Relaxed structures from a DFT study of these cases:
- an O vacancy with added N near the interface of amorphous HfO2 on amorphous InGaZn4O7
- an O vacancy near the interface of amorphous HfO2 on amorphous InGaZn4O7

They can include metastable forms and reference structures, such as a clean host or a free molecule. Learned potentials proposed many of the starting structures, and made any amorphous part.

A periodic cell (Ga11Hf40In11NO156Zn44, charge +3), relaxed in r2SCAN:
263
Lattice="11 0 0 0 11 0 0 0 26.5684" pbc="T T T"
O 4.447 8.58 0.093
O 2.959 6.486 0.649
O 10.928 7.144 0.612
In 1.489 2.62 0.769
O 6.785 8.994 0.945
O 9.722 9.537 0.934
Zn 0.135 10.858 1.048
Zn 7.323 7.129 1.142
O 1.895 10.015 1.243
O 6.163 5.563 1.295
Zn 2.876 8.398 1.375
Zn 5.874 1.821 1.452
O 1.345 4.532 1.487
O 5.185 10.995 1.514
In 7.987 10.549 1.614
O 10.849 1.639 1.977
Zn 4.405 5.995 1.956
Zn 3.317 0.1 2.069
Zn 10.14 7.962 2.23
O 7.774 1.49 2.286
O 2.615 1.898 2.399
Zn 5.537 9.194 2.524
O 5.365 3.286 2.579
Ga 9.283 2.4 2.742
O 8.876 4.163 2.667
Zn 6.905 4.391 2.698
O 8.393 7.279 2.817
O 4.245 7.831 2.811
Zn 1.458 5.197 3.257
O 3.439 5.456 3.629
O 7.04 9.994 3.609
Zn 0.971 1.861 3.654
In 3.704 3.227 3.729
O 0.081 6.494 3.69
O 10.256 9.168 3.946
O 3.961 10.581 3.942
In 9.015 5.717 4.139
Zn 5.746 0.257 4.385
O 1.7 3.518 4.444
O 9.928 1.888 4.48
Ga 3.668 7.125 4.503
Zn 8.174 8.68 4.454
O 7.055 4.899 4.63
O 2.182 8.341 4.551
Zn 10.117 10.958 4.676
Ga 0.398 7.936 4.798
O 1.262 0.318 5.033
O 4.998 2.069 5.03
Ga 2.717 10.041 5.118
Zn 6.334 3.376 5.465
O 8.236 7.207 5.704
O 5.019 7.397 5.71
Zn 0.97 4.649 5.927
O 9.982 4.941 5.89
Zn 9.505 3.043 6.076
Zn 6.497 6.155 6.104
O 8.889 10.454 6.099
O 2.251 6.026 6.365
O 5.969 10.857 6.402
Ga 1.179 1.343 6.593
O 0.061 7.931 6.599
O 7.714 2.434 6.747
Zn 5.334 8.995 6.747
Zn 4.654 1.338 6.777
O 3.264 9.515 6.837
Ga 7.653 0.522 6.921
O 0.386 2.939 6.929
O 5.339 4.5 6.899
In 9.424 6.547 7.344
Zn 10.13 9.554 7.307
O 2.838 1.156 7.388
Zn 3.676 5.267 7.406
Zn 1.92 7.586 7.576
O 0.258 0.161 7.704
O 7.589 5.537 8.054
In 6.572 3.658 8.435
O 6.324 8.326 8.371
Ga 2.6 10.443 8.381
O 5.189 2.034 8.558
O 7.702 0.268 8.735
Zn 0.607 3.859 8.697
O 9.367 8.386 8.724
O 10.69 5.572 8.751
O 3.52 6.852 8.808
O 2.573 4.078 8.93
O 1.558 8.99 8.935
Zn 3.303 2.308 9.223
Ga 0.226 0.899 9.402
Zn 4.587 8.345 9.412
O 4.173 10.242 9.534
Zn 5.75 0.503 9.561
In 6.677 6.471 9.686
O 2.036 0.775 9.818
O 10.616 2.554 9.774
In 7.687 9.335 9.785
O 5.328 4.864 10.136
In 10.901 8.875 10.223
Zn 8.264 1.329 10.404
O 7.338 3.083 10.435
In 3.271 5.502 10.378
O 10.134 10.83 10.365
Ga 10.278 5.874 10.486
O 8.418 6.1 10.908
O 5.952 8.082 10.904
O 0.487 7.103 11.136
O 6.873 10.959 11.057
O 4.087 1.926 11.228
Zn 5.569 3.296 11.422
In 3.272 10.88 11.389
O 8.936 8.851 11.479
Zn 8.425 4.225 11.601
Zn 10.752 2.567 11.732
O 10.432 4.499 11.723
O 1.603 9.781 12.003
O 2.297 4.618 12.067
O 3.713 6.943 12.063
Zn 2.647 2.731 12.245
Zn 2 7.917 12.194
Zn 9.478 10.58 12.229
O 9.089 1.536 12.268
Zn 8.378 7.365 12.54
Ga 5.123 8.067 12.639
O 4.602 9.96 12.828
O 1.043 1.742 12.878
Zn 6.429 10.815 12.896
Zn 0.521 5.412 13.127
O 5.131 4.119 13.237
Zn 3.577 5.397 13.369
O 6.601 7.12 13.388
O 8.213 4.081 13.541
O 6.536 1.678 13.65
Zn 1.077 10.745 13.718
Ga 8.316 2.255 13.823
O 1.467 7.07 13.848
Zn 6.587 5.178 13.871
O 9.63 6.577 13.865
O 10.219 9.924 13.896
O 3.156 2.386 14.167
Zn 10.742 8.074 14.331
O 7.162 9.667 14.263
O 10.994 4.128 14.642
Hf 5.017 2.437 14.744
O 4.479 7.958 14.653
Hf 1.26 2.549 14.918
Zn 4.298 10.122 14.942
O 2.356 9.769 14.994
O 9.321 1.534 15.167
O 2.795 4.948 15.161
Hf 8.757 10.42 15.348
Hf 9.348 5.16 15.352
O 0.881 0.758 15.52
O 7.324 5.875 15.544
Hf 2.548 7.743 15.533
Hf 6.6 7.85 15.457
O 4.781 0.806 15.915
O 0.599 8.168 16.148
O 8.47 8.382 16.055
O 5.145 3.789 16.17
N 2.083 5.674 16.157
O 8.196 3.764 16.277
O 7.481 0.601 16.453
O 5.693 9.353 16.691
O 10.106 10.095 16.75
O 1.958 2.914 16.778
Hf 1.24 10.271 16.9
O 3.3 6.332 16.962
O 9.835 6.066 17.069
O 5.792 6.83 17.122
Hf 3.37 4.291 17.203
Hf 8.712 2.082 17.303
O 2.889 8.854 17.333
Hf 6.669 4.849 17.448
Hf 10.001 8.063 17.441
Hf 5.87 0.294 17.644
O 1.912 0.61 18.146
O 10.311 3.561 18.071
Hf 4.674 8.188 18.069
O 10.191 1.075 18.33
O 7.236 2.967 18.382
Hf 0.886 2.249 18.552
O 4.874 4.479 18.596
O 0.271 9.301 18.684
O 7.786 5.855 18.812
O 7.596 0.464 18.904
O 8.67 8.679 18.886
O 5.022 9.97 18.967
O 5.022 1.574 19.12
O 2.333 3.957 19.115
Hf 9.66 5.126 19.236
O 0.355 6.66 19.343
Hf 9.39 10.587 19.595
O 5.609 7.483 19.805
Hf 4.23 3.287 20.174
Hf 7.667 7.661 20.31
Hf 7.295 2.048 20.363
O 8.727 3.627 20.401
Hf 1.699 5.519 20.446
Hf 1.123 8.722 20.378
Hf 4.385 0.007 20.548
O 0.66 1.976 20.53
O 2.748 7.377 20.595
O 2.459 10.244 20.619
O 9.039 1.117 20.871
O 10.921 4.617 20.875
O 9.01 6.416 21.005
O 5.942 3.449 21.117
O 10.926 10.302 21.054
O 3.359 1.677 21.176
O 8.379 9.522 21.256
O 6.193 0.549 21.371
O 3.447 4.77 21.393
Hf 10.061 2.741 21.651
Hf 4.701 7.392 21.674
O 4.754 9.469 21.849
Hf 1.604 0.704 21.897
O 0.063 7.898 22.042
O 6.733 7.998 22.161
O 1.383 5.801 22.499
O 5.76 5.884 22.561
O 7.851 2.539 22.664
Hf 10.101 5.958 22.665
Hf 6.641 10.051 22.666
O 1.532 3.029 22.806
Hf 9.983 9.838 22.885
O 10.821 1.061 22.983
Hf 6.533 4.082 23.025
O 1.524 9.69 23.09
O 10.236 3.953 23.312
Hf 2.797 4.381 23.348
O 3.617 7.429 23.388
O 8.225 5.465 23.514
Hf 1.587 7.651 23.521
O 4.627 3.423 23.616
O 8.329 10.83 23.56
O 8.976 8.127 23.71
O 2.446 0.892 23.798
Hf 7.117 7.107 24.104
O 5.766 0.608 24.191
Hf 0.472 2.409 24.513
O 6.151 8.932 24.483
Hf 7.769 1.457 24.645
O 10.973 6.711 24.579
Hf 4.127 1.799 24.842
O 10.735 9.736 24.849
O 2.451 5.724 24.854
O 7.185 3.526 25.011
Zn 9.129 4.079 25.029
Hf 1.86 10.394 25.099
O 9.542 2.052 25.175
O 5.621 6.063 25.191
O 2.421 3.039 25.317
O 2.123 8.373 25.347
Hf 3.946 7.126 25.46
Hf 9.854 8.129 25.71
O 0.023 4.074 25.818
O 3.719 10.996 25.788
O 8.155 7.095 25.927
O 0.895 0.968 26.062
Hf 5.61 10.154 26.079
O 7.313 0.369 26.301
Zn 5.907 4.373 26.29
O 5.05 2.601 26.4
Hf 1.089 5.707 26.429

A periodic cell (Ga11Hf40In11NO156Zn44, charge +5), relaxed in r2SCAN:
263
Lattice="11 0 0 0 11 0 0 0 26.5684" pbc="T T T"
O 4.436 8.558 0.112
O 2.942 6.431 0.647
O 10.915 7.156 0.636
In 1.374 2.652 0.787
O 9.7 9.548 0.936
O 6.747 8.997 0.993
O 1.898 10.006 1.109
Zn 0.113 10.86 1.081
Zn 7.301 7.134 1.163
O 6.143 5.569 1.296
Zn 5.828 1.815 1.441
Zn 2.87 8.38 1.407
O 1.237 4.551 1.485
O 5.14 10.993 1.514
In 7.956 10.55 1.644
Zn 3.274 0.116 2.05
O 10.787 1.626 1.99
Zn 4.399 5.994 1.992
Zn 10.112 7.96 2.248
O 7.721 1.493 2.297
O 2.551 1.904 2.375
O 5.322 3.297 2.544
Zn 5.481 9.186 2.566
O 8.847 4.171 2.662
Zn 6.877 4.385 2.691
Ga 9.228 2.405 2.756
O 8.365 7.291 2.828
O 4.178 7.821 2.842
Zn 1.417 5.212 3.248
O 3.397 5.439 3.615
O 6.989 10.004 3.627
Zn 0.921 1.877 3.665
In 3.66 3.224 3.702
O 0.047 6.516 3.697
O 10.211 9.193 3.946
O 3.906 10.608 3.934
In 8.992 5.723 4.137
Zn 5.699 0.28 4.377
O 1.662 3.528 4.435
Zn 8.132 8.688 4.448
O 9.888 1.912 4.486
O 2.125 8.38 4.525
O 7.03 4.92 4.612
Ga 3.556 7.084 4.565
Zn 10.077 10.983 4.67
Ga 0.353 7.965 4.802
O 1.221 0.342 5.041
O 4.96 2.09 5.014
Ga 2.67 10.06 5.117
Zn 6.293 3.401 5.435
O 8.21 7.223 5.701
O 4.966 7.419 5.702
Zn 0.966 4.683 5.904
O 9.976 4.97 5.899
Zn 9.482 3.073 6.074
Zn 6.461 6.192 6.062
O 8.855 10.497 6.099
O 2.282 6.103 6.236
O 5.919 10.88 6.406
Ga 1.154 1.365 6.599
O 0.055 7.97 6.615
O 7.68 2.467 6.731
Zn 5.29 9.016 6.723
Zn 4.617 1.374 6.766
Ga 7.607 0.557 6.907
O 0.362 2.963 6.921
O 5.323 4.545 6.866
O 3.171 9.513 6.857
Zn 3.662 5.324 7.348
In 9.399 6.569 7.336
Zn 10.091 9.591 7.282
O 2.812 1.176 7.405
Zn 1.94 7.69 7.519
O 0.279 0.156 7.731
O 7.579 5.566 8.062
In 6.566 3.696 8.382
O 6.266 8.354 8.359
Ga 2.54 10.482 8.412
O 5.162 2.091 8.538
O 7.675 0.309 8.724
Zn 0.546 3.892 8.679
O 3.478 6.9 8.736
O 9.297 8.419 8.689
O 10.692 5.643 8.764
O 2.522 4.119 8.862
O 1.561 9.004 9.026
Zn 3.263 2.356 9.183
Ga 0.201 0.931 9.416
Zn 4.526 8.389 9.398
Zn 5.701 0.559 9.542
O 4.13 10.29 9.56
O 10.527 2.577 9.741
In 6.634 6.512 9.665
In 7.609 9.372 9.751
O 2.003 0.833 9.86
O 5.264 4.935 10.113
In 10.808 8.866 10.155
In 3.198 5.559 10.296
Zn 8.23 1.397 10.352
O 7.304 3.143 10.404
O 10.151 10.833 10.385
Ga 10.24 5.929 10.488
O 8.374 6.142 10.902
O 5.897 8.133 10.888
O 6.84 0.016 11.032
O 4.081 1.977 11.199
O 0.398 7.184 11.226
Zn 5.522 3.358 11.322
O 8.845 8.873 11.446
In 3.266 10.947 11.426
Zn 8.385 4.269 11.58
Zn 10.69 2.646 11.693
O 10.395 4.564 11.718
O 2.278 4.665 11.992
O 3.64 7.032 12.007
O 9.049 1.567 12.234
Zn 2.63 2.783 12.193
Zn 9.348 10.601 12.169
Zn 1.935 7.998 12.252
O 1.677 9.908 12.268
Zn 8.359 7.38 12.533
Ga 5.079 8.102 12.612
Zn 6.4 10.832 12.848
O 0.99 1.926 12.868
O 4.579 10.002 12.899
Zn 0.442 5.506 13.129
O 5.143 4.16 13.2
Zn 3.606 5.46 13.222
O 6.555 7.137 13.358
O 8.199 4.095 13.525
Zn 0.828 0.039 13.609
O 6.536 1.634 13.717
Ga 8.309 2.278 13.8
Zn 6.608 5.21 13.847
O 9.615 6.62 13.891
O 1.451 7.133 13.939
O 10.128 9.983 13.857
O 3.206 2.256 14.098
Zn 10.727 8.152 14.283
O 7.035 9.661 14.254
Hf 5.044 2.568 14.647
O 10.956 4.177 14.626
O 4.403 7.922 14.63
Hf 1.351 2.734 14.919
O 2.662 4.732 14.851
Zn 4.429 10.041 14.972
O 9.26 1.534 15.157
Hf 8.644 10.437 15.291
O 0.839 0.881 15.413
Hf 9.32 5.178 15.392
Hf 6.545 7.823 15.411
O 7.336 5.904 15.512
Hf 2.518 7.92 15.653
O 2.643 9.93 15.718
N 2.481 5.646 15.769
O 8.392 8.42 16.039
O 0.578 8.399 16.115
O 5.114 3.852 16.157
O 4.731 1.294 16.317
O 8.138 3.767 16.282
O 7.427 0.602 16.422
O 1.61 5.474 16.577
O 5.588 9.42 16.616
O 2.04 3.004 16.772
O 9.943 10.196 16.755
Hf 1.043 10.608 16.955
O 9.861 6.15 17.079
O 5.769 6.785 17.084
Hf 8.753 2.07 17.261
Hf 9.949 8.163 17.376
Hf 6.619 4.789 17.498
Hf 3.891 2.842 17.563
O 3.013 7.806 17.577
Hf 5.948 0.282 17.697
O 10.262 3.567 17.888
O 2.037 0.874 18.08
Hf 4.828 8.109 18.168
O 10.328 1.069 18.272
O 7.252 2.879 18.394
O 0.284 9.367 18.645
Hf 0.868 2.465 18.669
O 4.946 4.239 18.659
O 7.806 5.794 18.817
O 7.671 0.461 18.918
O 8.712 8.646 18.921
O 4.786 1.584 19.032
O 5.109 9.948 18.986
O 2.583 3.638 19.245
Hf 9.716 5.127 19.186
O 0.429 6.688 19.473
Hf 9.472 10.59 19.599
O 5.717 7.392 19.861
O 0.25 4.194 20.306
Hf 1.124 8.62 20.342
Hf 7.439 2.071 20.434
O 8.872 3.616 20.389
Hf 1.807 5.464 20.412
Hf 7.753 7.619 20.382
O 0.756 1.722 20.52
Hf 4.262 3.261 20.497
O 2.479 10.178 20.541
Hf 4.38 10.93 20.56
O 2.794 7.372 20.691
O 9.161 1.117 20.883
O 9.137 6.341 21.008
O 6.094 3.492 21.123
O 10.972 10.213 21.063
O 6.227 0.536 21.285
O 8.434 9.508 21.262
O 3.47 1.57 21.385
O 3.507 4.846 21.481
Hf 10.279 2.737 21.607
Hf 4.733 7.345 21.715
Hf 1.649 0.557 21.942
O 4.767 9.444 21.857
O 0.089 7.944 22.113
O 6.774 8.01 22.19
O 1.272 5.741 22.393
O 5.833 5.881 22.59
O 7.83 2.489 22.685
O 1.436 3.005 22.717
Hf 6.635 10.078 22.666
Hf 10.02 6.119 22.843
Hf 9.984 9.819 22.869
O 10.836 0.983 22.965
Hf 6.563 4.062 23.088
O 10.211 4.074 23.143
O 1.702 9.663 23.128
Hf 2.709 4.332 23.406
O 3.68 7.406 23.426
O 4.593 3.403 23.524
Hf 1.653 7.628 23.504
O 8.198 5.451 23.647
O 8.329 10.767 23.588
O 9.021 8.016 23.686
O 2.32 0.931 23.903
O 5.785 0.62 24.125
Hf 7.078 7.115 24.148
Hf 0.526 2.291 24.497
O 6.153 8.945 24.491
Hf 7.778 1.431 24.642
O 0.009 6.724 24.64
Hf 4.131 1.782 24.797
O 2.408 5.756 24.801
O 10.761 9.717 24.824
O 7.183 3.467 25.044
Zn 9.179 4.029 24.954
O 9.579 2.039 25.104
O 2.451 3.102 25.205
O 5.617 6.028 25.209
Hf 1.885 10.341 25.195
O 2.118 8.312 25.364
Hf 3.944 7.091 25.502
O 0.071 4.044 25.741
Hf 9.861 8.153 25.749
O 3.76 10.968 25.731
O 8.137 7.177 25.951
O 0.913 0.977 26.111
Hf 5.617 10.128 26.108
O 7.303 0.359 26.305
Zn 5.905 4.343 26.32
O 5.009 2.583 26.365
Hf 1.07 5.728 26.415

A periodic cell (Ga11Hf40In11NO156Zn44, charge +5), relaxed in HSE06:
263
Lattice="11 0 0 0 11 0 0 0 26.5684" pbc="T T T"
O 4.459 8.572 0.048
O 2.97 6.439 0.598
O 10.941 7.158 0.627
In 1.299 2.671 0.816
O 9.703 9.546 0.947
O 6.762 9.008 0.955
Zn 7.305 7.136 1.137
O 1.904 10.024 1.066
Zn 0.112 10.865 1.056
O 6.141 5.572 1.284
Zn 2.88 8.395 1.304
Zn 5.824 1.822 1.424
O 5.128 -0.001 1.482
O 1.292 4.577 1.474
In 7.957 10.551 1.617
Zn 3.266 0.142 2.034
O 10.766 1.625 1.993
Zn 4.381 5.978 1.955
Zn 10.12 7.94 2.25
O 7.715 1.475 2.29
O 2.52 1.916 2.371
O 5.293 3.299 2.534
Zn 5.49 9.222 2.505
O 8.829 4.153 2.673
Zn 6.853 4.388 2.689
Ga 9.207 2.391 2.765
O 8.371 7.262 2.816
O 4.188 7.852 2.758
Zn 1.423 5.22 3.254
O 3.401 5.478 3.622
O 6.991 9.992 3.607
Zn 0.911 1.877 3.682
In 3.644 3.225 3.69
O 0.035 6.498 3.712
O 3.888 10.597 3.92
O 10.221 9.169 3.958
In 8.976 5.7 4.136
Zn 5.68 0.255 4.383
O 1.662 3.537 4.425
Ga 3.628 7.168 4.446
Zn 8.126 8.646 4.403
O 9.88 1.894 4.479
O 7.009 4.901 4.603
O 2.135 8.356 4.561
Zn 10.067 10.962 4.675
Ga 0.356 7.936 4.816
O 4.927 2.1 5.013
O 1.218 0.337 5.053
Ga 2.666 10.057 5.122
Zn 6.268 3.397 5.461
O 8.19 7.196 5.694
O 4.962 7.437 5.66
Zn 0.917 4.627 5.925
O 9.928 4.937 5.893
Zn 6.433 6.188 6.025
Zn 9.457 3.039 6.078
O 8.859 10.52 6.117
O 2.164 6.01 6.393
O 5.917 10.887 6.397
Ga 1.141 1.333 6.624
O 0.005 7.938 6.611
O 7.655 2.455 6.748
Zn 5.264 9.016 6.741
Zn 4.594 1.363 6.764
O 3.211 9.559 6.846
Ga 7.594 0.551 6.917
O 0.33 2.92 6.937
O 5.326 4.559 6.893
In 9.372 6.53 7.329
Zn 10.064 9.564 7.277
O 2.795 1.174 7.423
Zn 3.648 5.309 7.36
Zn 1.841 7.561 7.601
O 0.291 0.111 7.748
O 7.591 5.527 8.105
In 6.551 3.682 8.4
O 6.251 8.331 8.363
Ga 2.531 10.44 8.406
O 5.158 2.075 8.546
O 7.663 0.276 8.728
Zn 0.533 3.866 8.7
O 9.27 8.392 8.683
O 10.668 5.621 8.771
O 3.474 6.857 8.783
O 2.498 4.07 8.954
O 1.539 8.959 9.004
Zn 3.255 2.311 9.198
Ga 0.213 0.886 9.429
Zn 4.524 8.349 9.412
Zn 5.695 0.52 9.521
O 4.124 10.252 9.565
In 6.645 6.481 9.675
In 7.594 9.345 9.749
O 10.538 2.524 9.756
O 2.011 0.775 9.862
O 5.275 4.91 10.125
In 10.78 8.829 10.123
In 3.221 5.512 10.325
Zn 8.207 1.369 10.367
O 7.297 3.119 10.414
O 10.179 10.789 10.404
Ga 10.232 5.9 10.497
O 8.375 6.108 10.915
O 5.925 8.091 10.88
O 6.828 10.987 11.027
O 4.066 1.947 11.245
O 0.376 7.176 11.214
Zn 5.517 3.333 11.34
O 8.833 8.848 11.423
In 3.28 10.918 11.418
Zn 8.392 4.24 11.588
Zn 10.681 2.597 11.704
O 10.407 4.528 11.714
O 3.653 7.041 11.982
O 2.299 4.675 12.053
O 9.031 1.531 12.249
Zn 2.629 2.784 12.235
Zn 1.925 7.966 12.23
Zn 9.356 10.556 12.172
O 1.726 9.879 12.278
Zn 8.364 7.362 12.527
Ga 5.1 8.084 12.593
O 0.993 1.892 12.88
O 4.604 9.968 12.886
Zn 6.4 10.837 12.851
Zn 0.482 5.456 13.124
O 5.152 4.187 13.21
Zn 3.603 5.52 13.255
O 6.562 7.137 13.371
O 8.213 4.076 13.538
Zn 0.857 10.982 13.613
O 6.516 1.64 13.725
Ga 8.297 2.26 13.808
Zn 6.636 5.209 13.885
O 9.625 6.6 13.881
O 1.486 7.081 13.934
O 10.136 9.953 13.859
O 3.183 2.336 14.152
O 7.09 9.667 14.24
Zn 10.729 8.115 14.292
O 4.403 7.881 14.626
Hf 5.051 2.607 14.655
O 0.051 4.218 14.678
Hf 1.314 2.655 14.942
Zn 4.415 9.991 14.938
O 3.014 4.854 15.063
O 9.267 1.542 15.16
Hf 8.669 10.448 15.306
O 0.815 0.827 15.416
Hf 9.355 5.181 15.399
Hf 6.567 7.842 15.408
O 7.38 5.934 15.533
Hf 2.505 7.904 15.606
O 2.595 9.909 15.587
N 2.92 5.649 16.038
O 0.576 8.321 16.118
O 8.396 8.438 16.061
O 5.27 3.874 16.16
O 4.701 1.39 16.334
O 8.184 3.795 16.304
O 7.436 0.622 16.428
O 5.57 9.469 16.573
O 9.989 10.172 16.739
O 1.954 2.99 16.781
Hf 1.067 10.537 16.944
O 3.119 5.204 17.137
O 9.918 6.143 17.075
O 5.773 6.829 17.076
Hf 8.755 2.09 17.294
Hf 9.944 8.158 17.393
Hf 3.883 3.016 17.535
Hf 6.67 4.826 17.52
O 2.994 7.973 17.55
Hf 5.923 0.358 17.675
O 10.274 3.559 17.92
O 1.991 0.81 18.077
Hf 4.824 8.169 18.138
O 10.298 1.07 18.286
O 7.301 2.951 18.43
O 0.286 9.347 18.64
Hf 0.878 2.424 18.656
O 5.016 4.278 18.695
O 7.857 5.873 18.828
O 7.673 0.531 18.914
O 8.711 8.69 18.922
O 5.117 10.004 18.947
O 4.771 1.651 19.006
O 2.607 3.616 19.238
Hf 9.748 5.127 19.208
O 0.452 6.682 19.464
Hf 9.466 10.617 19.616
O 5.724 7.451 19.836
O 0.283 4.197 20.31
Hf 1.141 8.627 20.334
O 8.9 3.651 20.434
Hf 1.834 5.468 20.405
Hf 7.77 7.626 20.358
O 0.775 1.715 20.519
Hf 7.466 2.107 20.457
Hf 4.29 3.249 20.481
Hf 4.396 10.951 20.547
O 2.501 10.175 20.553
O 2.812 7.372 20.672
O 9.181 1.145 20.897
O 9.169 6.369 21.004
O 6.108 3.509 21.135
O 10.983 10.215 21.055
O 6.236 0.558 21.266
O 8.445 9.535 21.267
O 3.49 1.567 21.39
O 3.508 4.827 21.465
Hf 10.328 2.75 21.61
Hf 4.758 7.375 21.692
O 4.801 9.466 21.834
Hf 1.664 0.557 21.942
O 0.113 7.951 22.107
O 6.798 8.021 22.168
O 1.288 5.752 22.38
O 5.837 5.906 22.572
Hf 6.669 10.091 22.639
O 7.811 2.493 22.697
O 1.436 3.002 22.696
Hf 10.039 6.127 22.832
Hf 10.011 9.831 22.872
O 10.856 0.986 22.963
Hf 6.57 4.088 23.085
O 1.686 9.678 23.135
O 10.238 4.082 23.16
Hf 2.717 4.331 23.384
O 3.692 7.445 23.399
O 4.61 3.42 23.518
Hf 1.666 7.634 23.496
O 8.212 5.469 23.613
O 8.351 10.775 23.587
O 9.051 8.025 23.681
O 2.322 0.94 23.903
O 5.805 0.626 24.126
Hf 7.109 7.133 24.126
Hf 0.549 2.3 24.488
O 6.185 8.959 24.458
Hf 7.792 1.446 24.626
O 0.028 6.727 24.634
Hf 4.137 1.802 24.784
O 2.428 5.777 24.764
O 10.772 9.729 24.84
Zn 9.199 4.028 24.949
O 7.213 3.489 25.037
O 9.597 2.048 25.093
O 2.47 3.128 25.151
O 5.645 6.042 25.18
Hf 1.897 10.353 25.198
O 2.133 8.321 25.351
Hf 3.972 7.1 25.452
Hf 9.883 8.155 25.746
O 3.776 10.982 25.702
O 0.097 4.036 25.77
O 8.161 7.179 25.935
O 0.936 1.009 26.114
Hf 5.636 10.152 26.063
O 7.314 0.377 26.296
O 5.027 2.596 26.343
Zn 5.925 4.356 26.297
Hf 1.1 5.736 26.392
